r²SCAN gives La2TiZnSb2O2 [P-4m2] a shear modulus of 34.3 GPa, a Young's modulus of 88.3 GPa, a Poisson ratio of 0.29, a density of 6.37 g/cm³, a hydrostatic bulk modulus of 68.0 GPa and a universal anisotropy index of 0.26.

r2SCAN+rVV10 gives the barium lanthanum copper selenide BaLaCuSe3 [Cmcm] a shear modulus of 19.2 GPa, a Young's modulus of 50.6 GPa, a Poisson ratio of 0.32, a density of 5.80 g/cm³, a hydrostatic bulk modulus of 46.5 GPa and a universal anisotropy index of 4.5.

r2SCAN+rVV10 predicts that Pb3Bi2S6 [C2/m] has a shear modulus of 22.9 GPa, a Young's modulus of 59.8 GPa, a Poisson ratio of 0.30, a density of 7.10 g/cm³, a hydrostatic bulk modulus of 50.6 GPa and a universal anisotropy index of 0.84. As measured, it has a density of 7.07 g/cm³ (xilingolite, calculated from measured cell, X-ray cell).

r²SCAN predicts that the manganese arsenide Mn3As2 [Cmc21] has a shear modulus of 32.7 GPa, a Young's modulus of 83.0 GPa, a Poisson ratio of 0.27, a density of 6.09 g/cm³, a hydrostatic bulk modulus of 59.6 GPa and a universal anisotropy index of 0.12.

r²SCAN gives MgGa2GeN4 [I-42m] a shear modulus of 101 GPa, a Young's modulus of 254 GPa, a Poisson ratio of 0.27, a density of 5.27 g/cm³, a hydrostatic bulk modulus of 181 GPa and a universal anisotropy index of 1.2.

r²SCAN predicts that the strontium zinc gallium germanide Sr2Zn3GaGe4 [P-4m2] has a shear modulus of 29.1 GPa, a Young's modulus of 75.6 GPa, a Poisson ratio of 0.30, a density of 5.89 g/cm³, a hydrostatic bulk modulus of 63.1 GPa and a universal anisotropy index of 2.8.

r²SCAN gives the strontium silver rhodium fluoride SrAg2RhF8 [P2/m] a shear modulus of 20.0 GPa, a Young's modulus of 53.7 GPa, a Poisson ratio of 0.34, a density of 5.44 g/cm³, a hydrostatic bulk modulus of 52.2 GPa and a universal anisotropy index of 0.62.

r²SCAN gives LaY3 intermetallic [P63/mmc] a shear modulus of 23.4 GPa, a Young's modulus of 57.6 GPa, a Poisson ratio of 0.23, a density of 4.77 g/cm³, a hydrostatic bulk modulus of 35.8 GPa and a universal anisotropy index of 0.10.

r²SCAN gives the manganese nickel phosphide Mn3Ni20P6 [Fm-3m] a shear modulus of 71.6 GPa, a Young's modulus of 192 GPa, a Poisson ratio of 0.34, a density of 7.70 g/cm³, a hydrostatic bulk modulus of 199 GPa and a universal anisotropy index of 0.01.

r²SCAN gives SnSi(PO4)2 [C2/m] a shear modulus of 60.2 GPa, a Young's modulus of 150 GPa, a Poisson ratio of 0.24, a density of 3.98 g/cm³, a hydrostatic bulk modulus of 82.4 GPa and a universal anisotropy index of 1.2.

r²SCAN gives Y5In2Bi intermetallic [I4/mcm] a shear modulus of 28.8 GPa, a Young's modulus of 74.1 GPa, a Poisson ratio of 0.29, a density of 6.28 g/cm³, a hydrostatic bulk modulus of 57.4 GPa and a universal anisotropy index of 2.0.

r²SCAN gives SrMgGa3 [I-4m2] a shear modulus of 41.1 GPa, a Young's modulus of 97.6 GPa, a Poisson ratio of 0.19, a density of 4.85 g/cm³, a hydrostatic bulk modulus of 51.9 GPa and a universal anisotropy index of 0.13.

r²SCAN predicts that Ir3InGa2 intermetallic [P4/mmm] has a shear modulus of 80.9 GPa, a Young's modulus of 217 GPa, a Poisson ratio of 0.34, a density of 15.5 g/cm³, a hydrostatic bulk modulus of 224 GPa and a universal anisotropy index of 0.25.

r²SCAN gives the barium copper indium fluoride BaCuInF7 [C2/c] a shear modulus of 26.1 GPa, a Young's modulus of 67.3 GPa, a Poisson ratio of 0.29, a density of 5.23 g/cm³, a hydrostatic bulk modulus of 44.5 GPa and a universal anisotropy index of 1.3.

r²SCAN predicts that Hf3Pt4Bi2Sb2 [I-42m] has a shear modulus of 48.8 GPa, a Young's modulus of 129 GPa, a Poisson ratio of 0.32, a density of 12.6 g/cm³, a hydrostatic bulk modulus of 120 GPa and a universal anisotropy index of 0.16.

r²SCAN gives the barium rhodium silicide BaRh3Si2 [Imma] a shear modulus of 76.3 GPa, a Young's modulus of 195 GPa, a Poisson ratio of 0.28, a density of 8.11 g/cm³, a hydrostatic bulk modulus of 145 GPa and a universal anisotropy index of 0.10.